Computed values

MgZn5SeTe5 in P3m1, Au substituting for Mg, 1 in 4 by GGA-PBEsol (remark: doubtful) -> net spin moment of the cell 0.322 μB, largest spin moment on one atom 0.052 μB
Mo1 Si10 W4 in No. 12, (0 0 1) facet, 14.8 Å thick layer by MACE-MPA-0 (machine-learned potential) -> surface energy 2.23 J/m2
AuAg2Sn in P4/mmm, In substituting for Sn, 1 in 8 by HSE03 -> density of states within about 0.4 eV of the Fermi level 0.272 states/eV per atom
La1 N1 P1 Rh1 in No. 129, (1 0 0) facet, 5.8 Å thick layer by GGA-PBEsol -> surface energy 1.53 J/m2
Ag1 Sc1 Te2 in No. 113, (0 0 1) facet, 9.1 Å thick layer by HSE -> ionization energy 5.81 eV
C15 TiCr2, copper incorporated on the chromium sublattice, 1 out of 16 by HSE -> density of states within about 0.4 eV of the Fermi level 0.534 states/eV per atom
Ni9 Sn2 W1 in No. 123, zinc incorporated on the tin sublattice, 1 out of 8 by BEEF-vdW (remark: doubtful: it includes the strain energy of another functional's geometry) -> substitution energy -0.29 eV
S2 Sb1 in No. 12, two-dimensional crystal, 1-layer-thick film by HSE06+D3 -> electron affinity 3.09 eV
Hf1 S2 Te2 Zr1, neutral missing zirconium atom in a sheet, calculated in a cell of 36 atoms by r²SCAN (remark: doubtful: the moment doesn't fit the electron count, so bands are partly filled on this k-mesh) -> net spin moment of the cell 2.496 μB, largest spin moment on one atom 0.549 μB
Mg3 Rh4 V1 in No. 166, gold incorporated on the rhodium sublattice (next to 7 Mg, 6 Rh and 1 V), 1 out of 16 by r²SCAN -> substitution energy 0.19 eV
Cu1 La1 Pd1 Sb2 in No. 67, bismuth incorporated on the antimony sublattice (4-fold site), 1 out of 12 by HSE -> density of states within about 0.4 eV of the Fermi level 0.299 states/eV per atom
H4 I1 Na1 O2 in No. 2, chlorine incorporated on the iodine sublattice, 1 out of 6 by HSE -> computed widest gap near the Fermi level 4.763 eV, computed gap between filled and empty levels 4.763 eV
Ba1 Cl1 N1 Sr1 in No. 160, (11-20) facet, 3.9 Å thick layer by r²SCAN -> ionization energy 2.48 eV
Ti2PtCuAl2 in P-6m2, (11-20) surface, 4.3 Å film by HSE (remark: doubtful: it includes the strain energy of another functional's geometry) -> surface energy 1.89 J/m2
Al5 Cu3 Ru2 in No. 12 by HSE03 -> density of states within about 0.4 eV of the Fermi level 0.257 states/eV per atom
B1 In2 P3 in No. 119, zinc incorporated on the indium sublattice, 1 out of 10 by PBEsol0 (remark: doubtful) -> net spin moment of the cell 0.250 μB, largest spin moment on one atom 0.037 μB
Ag2 S2 Se3 Sr2 Zr1 in No. 12 by r²SCAN -> hole mass (harmonic mean over directions) 0.445 m_e, energy of mixing from Sr2Ag2ZrS5 and Sr2Ag2ZrSe5 in the C2/m structure 6.403 meV/atom
Al12 Mo1 Ti1 W2 in No. 25, neutral molybdenum-on-tungsten antisite defect (site 2 of 2), calculated in a cell of 32 atoms by r2SCAN-L -> density of states within about 0.4 eV of the Fermi level 0.387 states/eV per atom
Br6 Pb1 Rb1 Tl1 in No. 149, (11-20) facet, 7.5 Å thick layer by r²SCAN -> computed band gap 2.16 eV
Ca3PBr3 in Pm-3m, Cu substituting for Ca, 16.7% Cu by HSE -> computed widest gap near the Fermi level 2.435 eV, computed gap between filled and empty levels 0.000 eV, net spin moment of the cell 1 μB, largest spin moment on one atom 0.209 μB
Zn2VO4 in Imma, Li substituting for Zn (4-fold site), 1 in 8 by GGA-PBEsol -> substitution energy -1.49 eV
Ba1 Bi3 Ti1 in No. 194, strontium incorporated on the barium sublattice, 1 out of 6 by r²SCAN -> lattice constant a 7.593 Å, lattice constant c 6.373 Å, mean distance from the doped site to its 12 nearest neighbours 3.763 Å, change in volume per atom -0.683 %
Co3 Ga1 Mg2 in No. 194 by GGA-PBEsol -> elastic constant C13 73.98 GPa, elastic constant C33 206.0 GPa, elastic constant C44 56.29 GPa, largest spin moment on one atom 1.262 μB, Poisson's ratio (Hill average) 0.288, longitudinal speed of sound in a polycrystal 5.873 km/s
Hf1 Ti4 W1 in No. 65 by WC -> energy of formation 0.04 eV/atom